Calculated properties

YNiGa4 (Cmcm) | r²SCAN | rms Fermi velocity: 7.03 10⁵ m/s | plasma frequency anisotropy ωp,max/ωp,min: 1.51
orthorhombic ThZrCo2Ge4 (Immm) | r²SCAN | rms Fermi velocity: 3.31 10⁵ m/s | plasma frequency anisotropy ωp,max/ωp,min: 1.50
hexagonal SrPtP (P-6m2) | r²SCAN | rms Fermi velocity: 7.41 10⁵ m/s | difference between the maximum and minimum plasma frequencies (r2SCAN): 4.56 eV
hexagonal Y5Ga3 (P6_3/mcm) | r²SCAN | rms Fermi velocity: 1.77 10⁵ m/s
tetragonal CaNi2Si2 (I4/mmm) | r²SCAN | rms Fermi velocity: 5.67 10⁵ m/s
LiIrZn2 (Fm-3m) | r²SCAN | rms Fermi velocity: 9.96 10⁵ m/s
tetragonal NaNb3O4 (P-4m2) | r²SCAN | rms Fermi velocity: 2.66 10⁵ m/s
Y2Pd2In (P4/mbm) | r²SCAN | rms Fermi velocity: 4.52 10⁵ m/s
tetragonal Th2In (I4/mcm) | r²SCAN | rms Fermi velocity: 4.15 10⁵ m/s
cubic TiMo2Al (Fm-3m) | r²SCAN | rms Fermi velocity: 3.37 10⁵ m/s
hexagonal NbMnSi (P-62m) | r²SCAN | rms Fermi velocity: 1.79 10⁵ m/s | majority-spin plasma frequency squared minus minority-spin plasma frequency squared: 0.0 eV²
trigonal Ta2BSe2 (P-3m1) | r²SCAN | rms Fermi velocity: 5.70 10⁵ m/s | average in-plane plasma frequency (r2SCAN): 4.68 eV
BiNi3Se6 (R-3) | r²SCAN | rms Fermi velocity: 1.73 10⁵ m/s | plasma frequency anisotropy ωp,mid/ωp,min: 2.0
monoclinic SrAcPt2P2 (P2_1) | r²SCAN | rms Fermi velocity: 3.20 10⁵ m/s
orthorhombic YZn3 (Pnma) | r²SCAN | rms Fermi velocity: 4.83 10⁵ m/s | plasma frequency anisotropy ωp,mid/ωp,min: 1.2
BaMgGa (P-62m) | r²SCAN | rms Fermi velocity: 2.49 10⁵ m/s | plasma frequency anisotropy ωp,mid/ωp,min: 1.0